Calculated properties

Crystal & Case & Theory & Remark & Result \\
\hline
hydroxylated monoclinic HfO2(-111), with 2.3 terminal OH and 2.3 bridging OH per nm² & reaction O-H* + SiH3(NiPr2) → O-SiH3* + HNiPr2 (first ligand exchange), 1.31 nm² cell & ωB97M-V//r²SCAN+rVV10 & not checked against measurements & adsorption energy prior to reaction, negative for binding -1.07 eV; reaction energy from separated reactants to separated products -0.99 eV; energy of the separated products relative to the separated reactants, at the best site found -0.99 eV \\
β-Si$_3$N$_4$(0001) terminated with 6.0 NH$_2$ and 6.0 NH groups per nm² & reaction N-H* + Ta(OEt)5 → N-Ta(OEt)4* + EtOH (first ligand exchange), computational cell spanning 1.50 nm^2 & RPBE//r²SCAN+rVV10 & not checked against measurements & adsorption energy prior to reaction (negative values indicate binding) 0.79 eV; reaction energy from separated reactants to separated products 0.93 eV; energy of reaction with all products still adsorbed, relative to the isolated reactants 1.29 eV; desorption energy E$_{des}$ of the gaseous product -0.37 eV \\
clean bixbyite Y$_2$O$_3$(111) & ligand transfer O* + CCl4 → O-CCl3* + Cl*, which hands Cl to a top Y atom (originally bonded to 5 O), in-plane supercell area: 1.94 nm2 & RPBE//r²SCAN+rVV10 & not checked against measurements & pre-reaction adsorption energy, negative for a bound state 0.06 eV \\
β-phase Ga$_2$O$_3$(010) surface after hydroxylation, with areal densities of 5.8 nm⁻² for terminal OH and 5.8 nm⁻² for bridging OH & reaction O-H* + GaMe2Cl → O-GaMeCl* + CH4 (first ligand exchange), 1.37 nm² simulation cell & r²SCAN+rVV10 & not checked against measurements & adsorption energy prior to reaction, negative for binding -1.64 eV; reaction energy from separated reactants to separated products -1.57 eV; energy of the separated products relative to the separated reactants, at the best site found -2.45 eV; E(adsorbed products) − E(separated reactants), before desorption -1.70 eV; E$_{des}$ of the gaseous product 0.13 eV \\